First-principles data

1. C dangling bond (backed by three C) near the interface of SiO2 on diamond(111), 0.7 Å into the diamond from interface 1, total charge 0, reaction: C• + H2 → C-H + H: HISS (remark: one path at one site in one model; not checked against measurements) relative energy of the initial state (zero: separated neutral dangling bond and H2 gas molecule) 0.05 eV, energy at the top of the minimum-energy path relative to the unreacted neutral dangling bond and isolated H2 0.72 eV, relative energy of the final state (zero: separated neutral dangling bond and H2 gas molecule) 0.04 eV, reaction energy from isolated reactants to isolated products -0.01 eV
2. the reaction SiH3N(C(CH3)(NCH3))(CH3)* → SiH2N(C(CH3)(NCH3))(CH3)* + H* on Ru(10-15): rev-vdW-DF2 (remark: not checked against measurements) ΔrE for separately adsorbed species -0.28 eV
3. p(2×1)-O/Mo(110) (0.5 ML, threefold hollow), N atom (in C2H6N; bonded to 2 C, and to 2 Mo of the surface) of the adsorbed product of the step Ti(NMe2)4 → Ti(NMe2)3* + NMe2*, coverage = 0.89/nm2: r2SCAN ΔSCF on r2SCAN+rVV10 geometries (remark: not checked against measurements; the product may have lower forms) ΔBE(N 1s) relative to N bound to 2 C and Ti in TDMAT vapor, with the surface's pre-adsorption work function φ added 0.49 eV, initial-state part of the N 1s shift (relative to N bonded to 2 C and Ti in gaseous Ti(NMe2)4, after adding the adsorbate-free surface's work function) 2.71 eV, final-state (screening) part of the N 1s shift (relative to N bonded to 2 C and Ti in gaseous Ti(NMe2)4, after adding the adsorbate-free surface's work function) -2.22 eV
4. amorphous Ga-Zn oxide (Ga:Zn = 5:1), O atom (neighbours Ga at 1.84 Å (which has 4 O), Ga at 1.85 Å (4 O), Ga at 2.15 Å (5 O)), defect-free, quenched sample 1: r2SCAN (remark: not checked against measurements; a learned potential made the glass) initial-state O 1s core-level binding energy shift relative to the O average in the defect-free film -0.23 eV